Computed values

| compound | theory | remark | E-modulus [GPa] | mean coordination number | bond length averaged over all bonds [Å] | ΔE_form [eV/atom] | hydrostatic stress (compression positive) [GPa] |
|---|---|---|---|---|---|---|---|
| Si73C8H19 glass (ρ = 1.978 g/cm³) | r2SCAN+rVV10 | a learned potential made the glass | 81.429 | 3.950 | 2.317 | 0.214 | -1.305 |